Calculated properties

cubic Al1 Sc1 in #221, free-standing (110) nanofilm (thickness 4.06 nm), 17 atomic layers, 300 K, current along [001], by projection on atomic spheres; r2SCAN; share of the ballistic conductance carried by surface states (over 75% of their weight within 5 Å of the surface) 23 %